{"formula": "polar orthorhombic HfO2 (space group Pca2_1) with 3.12% of the cations replaced by Lu and 3.12% by Ta", "case": "mechanically free, single Hf30LuTaO64 SQS, monodomain, long axis as 1, polarization as 3, sign of P taken from the fluorite reference", "xc": "r²SCAN", "remark": "not checked against measurements", "piezoelectric constant e33 [C/m²]": -1.28, "piezoelectric constant e31 [C/m²]": -1.92, "piezoelectric constant e32 [C/m²]": -1.46, "piezoelectric constant e15 [C/m²]": -0.30, "piezoelectric constant e24 [C/m²]": 0.64}
{"formula": "indium zinc oxide (amorphous, 1 In per 2 Zn)", "case": "O atom (bonded to 2 In and 2 Zn; 3.71 Å from the defect) at interstitial H (charge +1; as a hydroxyl; nearest metals Zn at 2.3 Å, In at 2.6 Å, In at 2.8 Å, In at 2.9 Å and Zn at 3.2 Å)", "xc": "r²SCAN", "remark": "such values missed their lab check; a learned potential made the glass", "quadrupole coupling C_Q of ¹⁷O [MHz]": 3.08, "field-gradient asymmetry η": 0.23}
{"formula": "amorphous phase of In-Ga-Zn-O with 1:1:2 cation stoichiometry", "case": "O atom (neighbours Ga at 1.80 Å (which has 4 O), Zn at 1.91 Å (4 O), Zn at 1.95 Å (4 O)), quenched, defect-free, sample ID 2, 1 eV broadening applied, energy calibrant: measured ZnO peak", "xc": "r2SCAN with a full core hole", "remark": "not checked against measurements; a learned potential made the glass", "peak cross-section of the O K-edge absorption (the only peak) [Mb]": 0.95}
{"formula": "monoclinic (P21/c) Hf0.5Zr0.5O2 with Ge on 6.25% of the cation sites", "case": "stress-free, one quasi-random Hf15Zr15Ge2O64 cell", "xc": "GGA-PBEsol", "mean static permittivity (at fixed strain)": 19.4, "lowest principal static permittivity (at fixed strain)": 16.3, "middle principal static permittivity (at fixed strain)": 19.9, "highest principal static permittivity (at fixed strain)": 22.0}
{"formula": "N occupying the oxygen site in amorphous 2:1:2 In-Ga-Zn oxide", "case": "0 charge state, N coordinated to one Ga at 1.93 Å and two In at 2.11 and 2.16 Å", "xc": "r²SCAN", "remark": "a learned potential made the glass", "Bader charge of that N [e]": -1.12}
{"formula": "m-HfO2", "case": "P_Hf defect, global-minimum configuration found for each charge state", "xc": "HSE", "remark": "not checked against measurements", "change in formation energy at a hydrostatic volume change of -1.5% (charge +1, Fermi level at the valence band top) [meV]": 64, "change in formation energy at a hydrostatic volume change of +1.5% (charge +1, Fermi level at the valence band top) [meV]": -92, "change in formation energy at -2% biaxial strain in the (001) plane (charge +1, Fermi level at the valence band top) [meV]": -217, "change in formation energy at +2% biaxial strain in the (001) plane (charge +1, Fermi level at the valence band top) [meV]": -104, "change in formation energy at -1% strain under uniaxial stress along [100] (charge +1, Fermi level at the valence band top) [meV]": 37, "change in formation energy at +1% strain under uniaxial stress along [100] (charge +1, Fermi level at the valence band top) [meV]": -53}
{"formula": "hexagonal BN", "case": "V_N-H_i associate, at the measured lattice, charge 0, Cs symmetry, local vibrational mode: the only one, mainly a stretch of B-H", "xc": "GGA-PBEsol", "harmonic wavenumber [cm-1]": 2548}
{"formula": "GaN(0001), with three F for every four top Ga atoms", "case": "reaction Ga(CH3)2* + F* + Al(CH3)3(g) → Ga(CH3)3* + AlF(CH3)2(g) at a top Ga atom (originally bonded to 3 N and 3 F), 1.40 nm² slab cell", "xc": "RPBE//r2SCAN+rVV10", "remark": "not checked against measurements; a state may be metastable; the polar slab has an unscreened field", "reaction energy of the ligand's uptake [eV]": -0.22}
{"formula": "Ga2O3 in the amorphous phase", "case": "Ga atom (bonded to 4 O; to 5 O without the defect; 2.61 Å from the defect) at an O vacancy (charge +2; the missing O was bonded to 3 Ga; nearest metals Ga at 2.6 Å, Ga at 2.8 Å, Ga at 2.8 Å, Ga at 3.0 Å and Ga at 3.2 Å)", "xc": "r²SCAN", "remark": "such values missed their lab check; a learned potential made the glass", "quadrupole coupling C_Q of ⁷¹Ga [MHz]": 12.1, "field-gradient asymmetry η": 0.31}
{"formula": "wurtzite AlN", "sg": "#186", "case": "Ga_Al-H_i associate, charge -1, atom: N with 3 Al at 1.85 to 1.92 Å and 1 Ga at 1.94 Å, 1.9 Å from the defect", "xc": "r²SCAN", "Bader charge of N (ground state) [e]": -2.19, "change in the Bader charge of N (from the perfect crystal) [e]": 0.22}
{"formula": "NH3 on the Ni/Si-terminated NiSi(010) surface (b < a < c setting)", "xc": "r2SCAN+rVV10//rev-vdW-DF2", "remark": "the same calculation in rev-vdW-DF2 missed its lab check", "adsorption energy (negative if bound) [eV]": -1.31}
{"formula": "CoSi2(111)/Pca2_1-HfO2(111)/CoSi2(111) junction in short circuit with Si termination of both electrodes", "case": "6 cation planes thick, fluorite-type CoSi2 strained to fit the film, abrupt single-domain model, polarization counted from cubic fluorite, planes counted from the interface that the polarization points away from", "xc": "r2SCAN+rVV10", "remark": "not checked against measurements; the electrode is strained by up to 5.3%", "out-of-plane polar cation-anion offset in cation plane 1 [Å]": 0.14, "out-of-plane polar cation-anion offset in cation plane 2 [Å]": 0.19, "out-of-plane polar cation-anion offset in cation plane 3 [Å]": 0.18, "out-of-plane polar cation-anion offset in cation plane 4 [Å]": 0.18, "out-of-plane polar cation-anion offset in cation plane 5 [Å]": 0.18, "out-of-plane polar cation-anion offset in cation plane 6 [Å]": 0.23}
{"formula": "bare W(110)", "case": "reaction HfCp2Me2 → Hf(C5H5)2Me* + Me* (HfCp2Me2 = bis(cyclopentadienyl)dimethylhafnium) at a full inhibitor layer of ethanol (bound by EtOH → C2H5O* + ½ H2; 6.7 per nm²), less one molecule per cell,, 1.48 nm² cell", "xc": "optB88-vdW//r2SCAN+rVV10", "remark": "not checked against measurements; an unconfirmed saddle; the reference layer relaxed to a lower form", "transition-state energy (relative to the separated reactants) [eV]": 1.65, "activation barrier (from the adsorbed state) [eV]": 2.46, "shift of the transition-state energy by the inhibitor (inhibited less uninhibited surface, each at its best site) [eV]": 3.21}
{"formula": "titanium-doped wurtzite Al0.67Sc0.33N (6.25% of the cation sites) with 2.08% compensating cation vacancies", "case": "unstressed, disorder represented by a single Al28Sc16Ti3N48 quasirandom cell", "xc": "r2SCAN+rVV10", "remark": "this method missed its lab check", "electromechanical coupling kt² [%]": 26.1}
{"formula": "the gas-phase reaction CoCp(CO)2 + SiCl(OSiH3)3 → CoCl(CO)2 + Si(OSiH3)3(cyclo[CHCHCHCHCH])", "case": "second reactant: a molecular model of a chloride; surface modeled: silica", "xc": "ωB97X-D3(BJ)", "reaction entropy at 298 K and 1 bar [J/(mol K)]": 11.2, "zero-point contribution to the reaction enthalpy [kJ/mol]": -8.3}
{"formula": "an extra La atom in hydrogenated amorphous silicon nitride (SiN:H) with 20% H", "case": "charge 0, mean over cells' lowest sites", "xc": "PBEsol on r2SCAN geometries", "remark": "not checked against measurements; the glass is a bond-switching model; charge or spin leaves the guest in some cells; the guest binds to a flaw of the glass in some cells", "solution energy (against bulk La) [eV]": -1.91, "solution energy (against a free La atom) [eV]": -6.65}
{"formula": "oxidation of the In–P bond in In(OH)2(H2O)-PH2 (a cluster model of InP) by aqueous H2O2 in the presence of H3O⁺", "case": "stepwise oxidation mechanism, with 3 additional explicit waters, etchant as a preformed complex at 1 M", "xc": "ωB97M-V/C-PCM//B3LYP-D4", "remark": "this method missed its lab check; the change with temperature is unreliable; probably too high, as this functional overestimates saddles with a long O-O bond; the metal has fewer neighbors than in many solids, so may react far more easily than its film; the metal may hold too few waters; ωB97M-V's barriers on metals are below measured ones", "log10 of the Eyring rate per bond in s⁻¹ (80 °C, 1 mol/L of preassociated etchant)": -5.3}
{"formula": "vapor-phase conversion of VOCl3 and Zn(C2H5)2 into VO(C2H5)Cl2 and Zn(C2H5)Cl by exchange of ligands", "xc": "PBE0-D3(BJ)//ωB97X-D3(BJ)", "remark": "not checked against measurements", "activation enthalpy at 298 K (from separated reactants, singlet path) [kJ/mol]": 9.0}
{"formula": "F adatom on a freestanding 1T-phase ZrSe2 monolayer", "xc": "HSE", "most stable charge with Fermi level in mid gap [e]": -1, "highest stable charge [e]": 0.00, "lowest stable charge [e]": -1}
{"formula": "h-BN-like AlN with 16.7% Y substitution on the cation sublattice, layers constrained to be planar", "case": "lattice-matched in plane to wurtzite (0001), biaxially strained by -3%, one SQS supercell (Al40Y8N48)", "xc": "GGA-PBEsol", "remark": "not checked against measurements", "lattice constant a [Å]": 3.133, "lattice constant c [Å]": 5.523}
{"formula": "TiN(111) with θ(O) = 1 at the next N sites and θ(H) = 1/3 on top of the O", "case": "HfCl4 adsorbed on a full inhibitor layer of trimethoxy(propyl)silane (bound by Si(nPr)(OMe)3 + H* → SiC5H13O2* + CH4O; 1.8 per nm²), in-plane cell area 1.62 nm²", "xc": "transition-state theory on rev-vdW-DF2//r2SCAN+rVV10", "remark": "not checked against measurements; with estimated vibrations", "Arrhenius activation energy of molecular desorption (250 °C) [eV]": 0.38, "log10 of the rate constant of molecular desorption in s⁻¹ (150 °C)": 11.9, "log10 of the rate constant of molecular desorption in s⁻¹ (250 °C)": 12.8}
{"formula": "clean Ru(0001) surface", "case": "reaction [C2F3O2]* + HfCp(NMe2)3 → NMe2* + [C2F3O2]Hf(C5H5)(NMe2)2* (HfCp(NMe2)3 = (cyclopentadienyl)tris(dimethylamido)hafnium) at a full inhibitor layer of CF3COOH (bound by CF3COOH → C2O2F3* + ½ H2; 6.3 per nm²), A = 1.57 nm², P = 10 Pa", "xc": "transition-state theory on optB88-vdW//r2SCAN+rVV10", "remark": "not checked against measurements; a surface atom is drawn up, over an unknown barrier; from a constrained structure, not a true saddle; its electronic state is in doubt; the adsorbed precursor is ionized, so this holds only at about one per cell; with estimated vibrations", "log10 of the rate constant of the reaction from the adsorbed state in s⁻¹ (250 °C)": -69.4}
{"formula": "ReO3(NH2) → ReO3 + NH2 (gas phase)", "xc": "PBE0-D3(BJ)//ωB97X-D3(BJ)", "remark": "not checked against measurements", "bond dissociation energy at 0 K [eV]": 4.01}
{"formula": "the aqueous equilibrium [Cu(H2O)4]⁺ + C6H5N3 ⇌ [Cu(C6H5N3)(H2O)2]⁺ + 2 H2O", "case": "ligand, in any protonation state: benzotriazole", "xc": "ωB97M-V/SMD//B3LYP-D4 with 12 explicit outer waters plus a DLPNO-CCSD(T) correction found without them", "remark": "the same calculation in ωB97M-V/SMD missed its lab check; the method's mean absolute error on like measurements is 2.3 log units", "log10 of the binding constant at 25 °C": 6.2}
{"formula": "bond cleavage in adsorbed SiCl2I yielding SiCl2* + I* on the Mo/Si termination of tetragonal MoSi2(110)", "xc": "rev-vdW-DF2", "remark": "not checked against measurements", "reaction energy (each species adsorbed separately) [eV]": 0.14}
{"formula": "clean AlAs(110) surface", "case": "reaction Ga (adatom) + Al (top layer) → Ga (top layer) + Al (adatom) (incorporation of an adatom), in-plane supercell area 1.36 nm²", "xc": "r2SCAN+rVV10", "remark": "includes a rearrangement of the surface", "mean length of the Ga atom's bonds to the host (as an adatom) [Å]": 2.87}
{"formula": "Ru2Al3", "sg": "#139", "case": "random distribution of interstitial oxygen, mean over directions with stationary atoms, 6.0 defects for every 100 sites of the host lattice", "xc": "r2SCAN + Kubo-Greenwood on PBEsol geometries", "remark": "not checked against measurements; a cell changed shape, which a film might not allow", "residual resistivity [μΩ cm]": 77.5, "residual resistivity per defect concentration [μΩ cm per % of sites]": 13}
{"formula": "gas-phase reaction ZrF4(OMe2) → ZrF4 + Me2O", "xc": "CCSD(T)//PBE0-D3(BJ)", "remark": "not checked against measurements", "bond dissociation enthalpy at 298 K [kJ/mol]": 88.3}
{"formula": "molybdenum (110) surface, bare before adsorption, with 1.2 × 10¹⁴ F atoms/cm² adsorbed", "case": "reaction F(g) → F(surface), 0.84 nm² slab cell", "xc": "rev-vdW-DF2//r2SCAN+rVV10", "remark": "r2SCAN+rVV10 missed its lab check", "mean reaction energy (from zero up to this coverage) [eV]": -5.19}
{"formula": "alpha-Ge", "case": "Sn_Ge-H_i associate, M_tot = 1 μ_B at q = 0, M_tot = 0 μ_B at q = -1", "xc": "HISS", "remark": "one charge is never the lowest (negative U); such values missed their lab check", "relaxation energy (charge 0, from the geometry of charge -1) [eV]": 0.12, "Huang Rhys factor (charge 0, from the geometry of charge -1)": 9.1, "effective phonon energy (charge 0, along the 0/-1 configuration coordinate) [meV]": 13, "relaxation energy (charge -1, from the geometry of charge 0) [eV]": 0.13, "Huang Rhys factor (charge -1, from the geometry of charge 0)": 9.6, "effective phonon energy (charge -1, along the 0/-1 configuration coordinate) [meV]": 14}
{"formula": "carbon at the coincidence-lattice interface between the (110) face of Mo and the (0001) face of Ti", "case": "minimum-energy site, one solute / 1.05 nm², 15:14 surface supercell match, θ = 0.4°, Ti strains 1.4% and -0.6%", "xc": "r²SCAN", "remark": "an idealized interface, with no sites tried inside the Ti; the partner has distorted", "shortest C-Ti distance from the solute [Å]": 2.05, "shortest C-Mo distance from the solute [Å]": 2.10, "Voronoi volume of the C solute [Å³]": 9.6}
{"formula": "interstitial B at the metastable form of the Σ5 (310)[001] symmetric tilt grain boundary in θ-CuAl2", "case": "one solute atom per 0.91 nm²", "xc": "RPBE", "remark": "not checked against measurements", "Rice-Wang change in the work of separation per solute atom (negative if embrittling) (solute left where the cleavage finds it) [eV]": 0.30}